Calculated properties

DFT-r2SCAN run on monoclinic Pd3AgZn (C2/m), neutral silver vacancy, calculated in a cell of 30 atoms finished: mean outward shift of the defect site's first shell of neighbours = -0.037 Å, largest shift of a host atom = 0.122 Å
DFT-r2SCAN run on hexagonal BaPdTe (P-6m2), neutral tellurium vacancy (site 2 of 2), calculated in a cell of 36 atoms finished: mean outward shift of the defect site's first shell of neighbours = 0.174 Å, largest shift of a host atom = 0.174 Å
DFT-r2SCAN run on rhombohedral Mn3WO6 (R-3), neutral manganese-on-tungsten antisite (site 1 of 2), calculated in a cell of 40 atoms (remark: not the ground state) finished: mean outward shift of the defect site's first shell of neighbours = 0.022 Å, largest shift of a host atom = 0.129 Å
DFT-PBEsol run on monoclinic Ge2Si13C (Cm), neutral silicon vacancy (site 10 of 13), calculated in a cell of 32 atoms (remark: doubtful: a label or description may not fit the structure that was computed) finished: mean outward shift of the defect site's first shell of neighbours = -0.565 Å
DFT-r2SCAN run on tetragonal Fr2AsOF5 (I4mm), neutral francium vacancy, calculated in a cell of 36 atoms finished: mean outward shift of the defect site's first shell of neighbours = 0.140 Å, largest shift of a host atom = 0.297 Å
r2SCAN+D3(BJ) run on trigonal HfPt2S2Se4 (P3m1), neutral sulfur vacancy (next to 3 Hf), calculated in a cell of 36 atoms finished: mean outward shift of the defect site's first shell of neighbours = 0.009 Å, largest shift of a host atom = 0.047 Å
DFT-PBEsol run on trigonal CsVS2O8 (P-3), neutral sulfur vacancy, calculated in a cell of 36 atoms finished: mean outward shift of the defect site's first shell of neighbours = 0.347 Å, largest shift of a host atom = 0.657 Å
DFT-r2SCAN run on orthorhombic Ca2Pt3PdSi4 (C222), neutral platinum vacancy (5-fold site), calculated in a cell of 30 atoms finished: mean outward shift of the defect site's first shell of neighbours = -0.162 Å, largest shift of a host atom = 0.262 Å
DFT-r2SCAN run on CaCu2Zn3 (P6/mmm), neutral Zn vacancy, 36-atom cell finished: mean outward shift of the defect site's first shell of neighbours = 0.010 Å, largest shift of a host atom = 0.066 Å
DFT-r2SCAN run on orthorhombic Si6C5Ge (C222), neutral carbon vacancy (site 2 of 3), calculated in a cell of 72 atoms finished: mean outward shift of the defect site's first shell of neighbours = -0.004 Å, largest shift of a host atom = 0.249 Å
DFT-r2SCAN run on monoclinic YScTl2Te4 (P2/m), neutral thallium-on-yttrium antisite, calculated in a cell of 32 atoms finished: mean outward shift of the defect site's first shell of neighbours = 0.061 Å, largest shift of a host atom = 0.076 Å
DFT-r2SCAN run on orthorhombic Pb2CdTe3 (Immm), neutral lead vacancy, calculated in a cell of 30 atoms finished: mean outward shift of the defect site's first shell of neighbours = 0.038 Å, largest shift of a host atom = 0.405 Å
DFT-r2SCAN run on Y3Sc4N7 (R-3m), neutral Sc-on-Y antisite (site 2 of 2), 42-atom cell finished: mean outward shift of the defect site's first shell of neighbours = -0.067 Å, largest shift of a host atom = 0.068 Å
DFT-r2SCAN run on orthorhombic Pb6SeTe5 (Pmmm), neutral lead vacancy (site 2 of 4), calculated in a cell of 24 atoms finished: mean outward shift of the defect site's first shell of neighbours = -0.010 Å, largest shift of a host atom = 0.151 Å
DFT-r2SCAN run on triclinic CuAl7 (P1), neutral copper-on-aluminum antisite (next to 12 Al), calculated in a cell of 32 atoms finished: mean outward shift of the defect site's first shell of neighbours = -0.034 Å, largest shift of a host atom = 0.063 Å
DFT-r2SCAN run on orthorhombic Ti3CrN4 (Pmmm), neutral chromium-on-titanium antisite (site 1 of 2), calculated in a cell of 32 atoms finished: mean outward shift of the defect site's first shell of neighbours = -0.021 Å, largest shift of a host atom = 0.041 Å
DFT-r2SCAN run on trigonal Cd3S2Te (P3m1), neutral sulfur vacancy (site 1 of 2), calculated in a cell of 24 atoms finished: mean outward shift of the defect site's first shell of neighbours = -0.200 Å, largest shift of a host atom = 0.822 Å
DFT-r2SCAN run on Zr3ZnN (Cmcm), neutral Zr vacancy (14-fold site), 30-atom cell (remark: doubtful: a label or description may not fit the structure that was computed) finished: mean outward shift of the defect site's first shell of neighbours = 0.083 Å
DFT-r2SCAN run on langasite Ba3Fe3Si2TaO14, neutral barium vacancy, calculated in a cell of 46 atoms (remark: not the ground state) finished: mean outward shift of the defect site's first shell of neighbours = 0.234 Å, largest shift of a host atom = 0.611 Å
DFT-r2SCAN run on cubic WMnFeAl (F-43m), neutral aluminum vacancy, calculated in a cell of 32 atoms finished: mean outward shift of the defect site's first shell of neighbours = -0.051 Å, largest shift of a host atom = 0.071 Å
DFT-PBEsol run on cubic TbRh3B (Pm-3m), neutral terbium vacancy, calculated in a cell of 35 atoms finished: mean outward shift of the defect site's first shell of neighbours = -0.003 Å, largest shift of a host atom = 0.022 Å
DFT-r2SCAN run on Mg2CoZn3 (R-3m), neutral Mg-on-Zn antisite, 24-atom cell finished: mean outward shift of the defect site's first shell of neighbours = 0.040 Å, largest shift of a host atom = 0.056 Å
DFT-r2SCAN run on triclinic Ta7VC8 (P-1), neutral tantalum vacancy (site 4 of 4), calculated in a cell of 32 atoms finished: mean outward shift of the defect site's first shell of neighbours = 0.034 Å, largest shift of a host atom = 0.179 Å
DFT-r2SCAN run on tetragonal RbMg4P2As (P4/mmm), neutral magnesium vacancy, calculated in a cell of 32 atoms finished: mean outward shift of the defect site's first shell of neighbours = 0.077 Å, largest shift of a host atom = 0.170 Å